{"compound": "manganese(II) metasilicate", "space_group": "No. 148", "system": "biaxially strained by +0.8% in the (0001) plane", "method": "r2SCAN", "magnetic moment per atom [Bohr magnetons per atom]": 0.0}
{"compound": "Ir₃Ga₂B", "space_group": "No. 25", "method": "HSE06", "volume per atom [A^3/atom]": 13}